With ωB97X-D3(BJ), we obtain for gaseous Sn(GeH3)Cl3⁻ (doublet, anion of: trichloro(germyl)tin) a lowest Hirshfeld spin population on one Cl atom of 0.06 and a highest Hirshfeld spin population on one Cl atom of 0.17.